First-principles data

With r2SCAN+SOC, we obtain for the (11-20) surface of HfPo (space group P63/mmc) (3.7 Å film) a work function of 3.54 eV. With HSE06, we obtain for the (100) facet of TaCo3 (space group I4/mmm) (5.4 Å film) a work function of 4.12 eV. Calculations on the (110) surface of MgAuIn (space group F-43m) (6.8 Å film) with r2SCAN yield a work function of 4.10 eV. With PBEsol, we obtain for the (0001) facet of Mg2In7 (space group P-31m) (21.9 Å film) (remark: doubtful: the k-mesh, or the interpolation on it, may be too coarse) a work function of 4.03 eV. Calculations on the (110) facet of PbSe2 (space group Pa-3) (7.6 Å film) with PBEsol yield a work function of 4.67 eV. With LDA, we obtain for a free-standing 2D crystal of Nb3VTe8 (space group R-3m) (3 layers) (remark: not the ground state; doubtful) a work function of 4.88 eV. Calculations on the (11-20) facet of LaPt4CuGa2 (space group R-3m) (6.4 Å film) with r2SCAN yield a work function of 4.39 eV. With r2SCAN, we obtain for the (10-10) surface of Zr2Si (space group P-62m) (6.3 Å film) a work function of 3.71 eV. With PBEsol, we obtain for the (100) facet of Zr6AuAg (space group I4/mmm) (9.0 Å film) a work function of 3.91 eV. With HSE06, we obtain for the (110) surface of Hf2CrRh (space group P4/mmm) (6.8 Å film) a work function of 4.05 eV. Calculations on the (100) facet of RhAu3Cu4 (space group C2/m) (8.0 Å film) with HSE06 yield a work function of 4.66 eV. With SCAN+rVV10, we obtain for neutral antisite Se on the Ga sublattice (SeGa) in a sheet of Ni5GaSe2 (32-atom cell) a work function of 4.72 eV. Calculations on a (10-10)-oriented film of YCuPb (about 8 Å thick) with PBEsol yield a work function of 4.45 eV. With r2SCAN+rVV10, we obtain for the (001) facet of Ir2Co (space group C2/m) (12.0 Å film) a work function of 5.30 eV. Calculations on the (010) facet of TiAg2Cu3Al4 (space group Cm) (8.3 Å film) with PBEsol yield a work function of 4.32 eV. In the lab, Cr (phase not stated) shows a work function of 4.5 eV (typical literature value). With LDA, we obtain for the (001) surface of Cr (space group Pm-3n) (8.4 Å film) a work function of 5.11 eV. Calculations on the (110) facet of InGa4Al (space group C2/m) (11.8 Å film) with r2SCAN yield a work function of 4.42 eV. Calculations on the (010) facet of NiCuAl (space group Cmcm) (5.9 Å film) with HSEsol yield a work function of 4.65 eV. With r2SCAN, we obtain for the (10-10) surface of Ca2Pd6Sb3 (space group P-62m) (6.6 Å film) a work function of 3.87 eV. With r2SCAN+rVV10, we obtain for a free-standing 2D crystal of Ge2Te3 (space group R-3m) (2 layers) a work function of 5.00 eV. With r2SCAN, we obtain for the (10-10) facet of HfNiAl (space group P-62m) (11.8 Å film) a work function of 3.96 eV. Calculations on the (100) surface of SrRh2As2 (space group I4/mmm) (8.1 Å film) with LDA yield a work function of 4.17 eV. With LDA, we obtain for the (010) facet of Ta2Rh3 (space group Fdd2) (13.1 Å film) a work function of 4.42 eV. Calculations on the (010) surface of HfTa2MoC4 (space group C2/m) (6.3 Å film) with r2SCAN+SOC yield a work function of 4.01 eV.